DFT results

[r2SCAN ΔSCF] indium gallium zinc oxide (InGaZnO₄) (P2/m, no. 10), vanadium atom occupying a Ga lattice site, Ga and Zn ordered in rows, charge +2, atom: Ga with 5 O at 1.87 to 2.09 Å, 3.3 Å from the defect (remark: such values missed their lab check, which had only other elements): core-level Ga 2p binding-energy shift (relative to the perfect crystal) = 0.78 eV, initial-state part of the Ga 2p shift (relative to the perfect crystal) = 0.83 eV, final-state (screening) part of the Ga 2p shift (relative to the perfect crystal) = -0.05 eV